{"compound": "HfZrSe2Te2", "space_group": "P3m1", "system": "neutral missing zirconium atom (VZr), 24-atom cell", "method": "DFT-PBE", "remark": "doubtful: the cell, or its vacuum, may be too small for this result", "electronic density of states near the Fermi level (within about 0.4 eV) [states/eV per atom]": 0.252}
{"compound": "HgGeSb2", "space_group": "R3m", "method": "revTPSS", "electronic density of states near the Fermi level (within about 0.4 eV) [states/eV per atom]": 0.343}
{"compound": "K2NO8I", "space_group": "I-4m2", "method": "DFT-PBEsol", "remark": "doubtful: the average over energy may be far from the value at the Fermi level itself, and can even change the other way", "electronic density of states near the Fermi level (within about 0.4 eV) [states/eV per atom]": 0.635}
{"compound": "BeGeAsP", "space_group": "Pm", "system": "neutral beryllium-on-germanium antisite defect (BeGe) (site 2 of 2), 32-atom cell", "method": "WC", "electronic density of states near the Fermi level (within about 0.4 eV) [states/eV per atom]": 0.183}
{"compound": "ordered Si0.5Ge0.25Sn0.25", "space_group": "P3m1", "system": "sulfur-for-germanium substitution (SGe), 1 in 9", "method": "DFT-PBE", "electronic density of states near the Fermi level (within about 0.4 eV) [states/eV per atom]": 0.151}
{"compound": "RuPt", "space_group": "P4/mmm", "system": "Pd substituting for Pt, under -1.6% of biaxial strain in the (001) plane, 25% Pd", "method": "LDA (VWN)", "electronic density of states near the Fermi level (within about 0.4 eV) [states/eV per atom]": 1.329}
{"compound": "TiCoNiAl", "space_group": "P4mm", "method": "PW91", "electronic density of states near the Fermi level (within about 0.4 eV) [states/eV per atom]": 0.791, "spin polarization near the Fermi level [%]": 5.85, "maximum local spin moment [Bohr magnetons]": 0.741}
{"compound": "TiNbC2", "space_group": "R-3m", "system": "neutral missing niobium atom (VNb), 28-atom cell", "method": "WC", "electronic density of states near the Fermi level (within about 0.4 eV) [states/eV per atom]": 0.281}
{"compound": "CuSe2", "space_group": "Pa-3", "method": "DFT (r2SCAN)", "electronic density of states near the Fermi level (within about 0.4 eV) [states/eV per atom]": 0.575}
{"compound": "MoSi2C3", "space_group": "P3m1", "method": "DFT-PBE", "electronic density of states near the Fermi level (within about 0.4 eV) [states/eV per atom]": 0.341, "Voigt–Reuss–Hill shear modulus [GPa]": 125.0, "E_VRH [GPa]": 313.5, "C11 [GPa]": 413.5, "C12 [GPa]": 122.1, "C13 [GPa]": 96.97}
{"compound": "TiVO4", "system": "sheet", "method": "DFT (LDA)", "remark": "doubtful", "electronic density of states near the Fermi level (within about 0.4 eV) [states/eV per atom]": 0.507, "spin polarization near the Fermi level [%]": 84.71}
{"compound": "CV2", "space_group": "P-3m1", "system": "neutral V vacancy, 27-atom cell", "method": "DFT-PBEsol", "electronic density of states near the Fermi level (within about 0.4 eV) [states/eV per atom]": 0.677}
{"compound": "alpha-Al", "system": "neutral interstitial oxygen (O_{i}), 27-atom cell", "method": "DFT-PBEsol", "electronic density of states near the Fermi level (within about 0.4 eV) [states/eV per atom]": 0.378}
{"compound": "Ni2Si", "space_group": "Pnma", "method": "MS2", "electronic density of states near the Fermi level (within about 0.4 eV) [states/eV per atom]": 0.414}
{"compound": "orthorhombic PtSi", "space_group": "Pnma", "system": "Ag substituting for Pt, 12.5% Ag", "method": "DFT-PBE", "electronic density of states near the Fermi level (within about 0.4 eV) [states/eV per atom]": 0.290}
{"compound": "ordered Si0.5Sn0.5", "space_group": "R-3m", "system": "aluminum-for-tin substitution (AlSn), 7.14% Al", "method": "DFT (r2SCAN)", "electronic density of states near the Fermi level (within about 0.4 eV) [states/eV per atom]": 0.206}
{"compound": "MnP-type NiSi", "space_group": "Pnma", "method": "TPSS", "electronic density of states near the Fermi level (within about 0.4 eV) [states/eV per atom]": 0.264}
{"compound": "Nb3Au", "space_group": "Pm-3n", "method": "DFT-PBE", "electronic density of states near the Fermi level (within about 0.4 eV) [states/eV per atom]": 1.180}
{"compound": "Na5C3N6", "space_group": "Im-3m", "system": "oxygen-for-carbon substitution (OC), 1 in 6", "method": "WC", "remark": "doubtful", "electronic density of states near the Fermi level (within about 0.4 eV) [states/eV per atom]": 0.321}
{"compound": "Cu3Zn3P4", "space_group": "P-43m", "system": "sulfur-for-phosphorus substitution (SP), 25% S", "method": "DFT-PBE", "electronic density of states near the Fermi level (within about 0.4 eV) [states/eV per atom]": 0.364}
{"compound": "Sr2TiRuO6", "space_group": "P4/mmm", "method": "DFT (LDA)", "electronic density of states near the Fermi level (within about 0.4 eV) [states/eV per atom]": 0.370}
{"compound": "ordered WGe0.75Si1.25", "space_group": "Cm", "method": "DFT-PBEsol", "electronic density of states near the Fermi level (within about 0.4 eV) [states/eV per atom]": 0.178}
{"compound": "Zr8CN7", "space_group": "P-1", "system": "neutral missing zirconium atom (VZr) (site 2 of 4), 32-atom cell", "method": "DFT-PBE", "electronic density of states near the Fermi level (within about 0.4 eV) [states/eV per atom]": 0.275}
{"compound": "Hf3SSe4Te", "space_group": "P3m1", "system": "Sb substituting for Te, 1 in 4", "method": "PBE+D3(BJ)", "electronic density of states near the Fermi level (within about 0.4 eV) [states/eV per atom]": 0.199}
{"compound": "Ti4C3", "space_group": "C2/m", "system": "lead-for-titanium substitution (PbTi) (site 1 of 2), under +3% of biaxial strain in the (10-10) plane, 25% Pb", "method": "DFT-PBEsol", "electronic density of states near the Fermi level (within about 0.4 eV) [states/eV per atom]": 0.560}
{"compound": "CuSn4", "space_group": "Ccce", "method": "DFT (r2SCAN)", "electronic density of states near the Fermi level (within about 0.4 eV) [states/eV per atom]": 0.408}
{"compound": "ordered Sn0.4Ge0.2Si0.4", "space_group": "Imm2", "method": "DFT-PBEsol", "electronic density of states near the Fermi level (within about 0.4 eV) [states/eV per atom]": 0.131, "Voigt–Reuss–Hill shear modulus [GPa]": 34.36, "E_VRH [GPa]": 86.83, "ν_VRH": 0.263, "empirically estimated Vickers hardness [GPa]": 5.189}
{"compound": "Mo2CrWB16", "space_group": "P-1", "method": "PW91", "electronic density of states near the Fermi level (within about 0.4 eV) [states/eV per atom]": 0.115}
{"compound": "HfMoAs2", "space_group": "Imm2", "method": "DFT (r2SCAN)", "electronic density of states near the Fermi level (within about 0.4 eV) [states/eV per atom]": 0.236}
{"compound": "LiPd7", "space_group": "Fm-3m", "system": "Mg substituting for Li, 1 in 4", "method": "DFT (r2SCAN)", "remark": "doubtful", "electronic density of states near the Fermi level (within about 0.4 eV) [states/eV per atom]": 1.088}
{"compound": "MoNiP", "space_group": "P-62m", "system": "sulfur-for-phosphorus substitution (SP) (3-fold site), 1 in 9", "method": "DFT-PBE", "electronic density of states near the Fermi level (within about 0.4 eV) [states/eV per atom]": 0.693}
{"compound": "InGaAsN", "space_group": "Pmm2", "method": "SCAN", "electronic density of states near the Fermi level (within about 0.4 eV) [states/eV per atom]": 0.231}